orthorhombic BaRu$_2$O$_6$ (Pbam), (100) facet, thickness t = 9.0 Å by r²SCAN -> surface energy 0.89 J/m^2
tetragonal MnAgAl$_2$ (P4/mmm), (110) facet, thickness t = 9.8 Å by MS-B86bl (remark: doubtful: it includes the strain energy of another functional's geometry) -> surface energy 1.44 J/m^2
orthorhombic SrNi$_2$Si (Pmmn), (100) facet, thickness t = 4.0 Å by SG4 (remark: doubtful: it includes the strain energy of another functional's geometry) -> surface energy 1.43 J/m^2
Na2PtSe2 (Cmc21), (100) surface, 5.6 Å film by PBEsol -> surface energy 1.01 J/m^2
trigonal Th$_2$N$_2$S (P$\bar{3}$m1), (11$\bar{2}$0) facet, thickness t = 12.0 Å by PBEsol -> surface energy 1.33 J/m^2
wurtzite-stannite Cu$_2$CdGeSe$_4$, (010) facet, thickness t = 13.7 Å by PET-OMat-S (machine-learned potential) -> surface energy 0.42 J/m^2
monoclinic MgCu$_2$In$_2$S$_5$ (Cm), (010) facet, thickness t = 3.9 Å by PBEsol -> surface energy 0.44 J/m^2
perovskite YGaO3 (Pnma), (001) surface, 7.9 Å film by r²SCAN+D3(BJ) -> surface energy 1.81 J/m^2
trigonal RaGaAs (P3m1), (11$\bar{2}$0) facet, thickness t = 8.7 Å by r²SCAN -> surface energy 0.41 J/m^2
delta-Al$_3$Ni$_2$, (11$\bar{2}$0) facet, thickness t = 6.0 Å by HSE06 (remark: doubtful: it includes the strain energy of another functional's geometry) -> surface energy 1.85 J/m^2
rhombohedral VFe$_4$AlSi$_2$ (R$\bar{3}$m), (11$\bar{2}$0) facet, thickness t = 5.9 Å by WC (remark: doubtful: it includes the strain energy of another functional's geometry) -> surface energy 2.91 J/m^2
orthorhombic Sr$_2$Pd (Pnma), (001) facet, thickness t = 9.6 Å by r²SCAN+SOC (remark: doubtful: it includes the strain energy of another functional's geometry) -> surface energy 0.38 J/m^2
orthorhombic WIr$_3$ (Pmmn), (001) facet, thickness t = 9.6 Å by PBEsol -> surface energy 3.22 J/m^2
orthorhombic Cs$_2$Sb (Pnma), (010) facet, thickness t = 9.5 Å by N12 (remark: doubtful: it includes the strain energy of another functional's geometry) -> surface energy 0.17 J/m^2
monoclinic TiNb$_2$C$_2$ (C2/c), (110) facet, thickness t = 17.8 Å by WC (remark: doubtful: it includes the strain energy of another functional's geometry) -> surface energy 3.36 J/m^2
tetragonal NaBaAgSnSe$_4$ (I$\bar{4}$), (100) facet, thickness t = 14.8 Å by r²SCAN -> surface energy 0.28 J/m^2
beta-PbO$_2$, (100) facet, thickness t = 12.5 Å by LDA (VWN) (remark: doubtful: it includes the strain energy of another functional's geometry) -> surface energy 1.06 J/m^2
trigonal Ti$_6$Al$_2$O (P$\bar{3}$m1), (0001) facet, thickness t = 9.3 Å by SevenNet-l3i5 (machine-learned potential) -> surface energy 1.56 J/m^2
rhombohedral TeO$_3$ (R$\bar{3}$c), (10$\bar{1}$0) facet, thickness t = 4.3 Å by r²SCAN (remark: doubtful: the cells may differ in a second way, such as a distortion that only some of them made, so their differences needn't come from the stated change) -> surface energy 0.79 J/m^2
monoclinic Ti$_3$TaNb (C2/m), (110) facet, thickness t = 12.8 Å by SevenNet-l3i5 (machine-learned potential) -> surface energy 1.65 J/m^2
HfPd2Ag (P4/mmm), (110) surface, 9.6 Å film by HSE12s (remark: doubtful: it includes the strain energy of another functional's geometry) -> surface energy 1.42 J/m^2
hexagonal KBaBi (P6$_3$/mmc), (10$\bar{1}$0) facet, thickness t = 10.5 Å by vdW-DF2 (remark: doubtful: it includes the strain energy of another functional's geometry) -> surface energy 0.66 J/m^2
hexagonal MgPbSSe (P$\bar{6}$m2), (11$\bar{2}$0) facet, thickness t = 10.0 Å by r²SCAN -> surface energy 0.45 J/m^2
cubic ScNi (Pm$\bar{3}$m), (110) facet, thickness t = 17.7 Å by HSE06 (remark: doubtful: it includes the strain energy of another functional's geometry) -> surface energy 1.38 J/m^2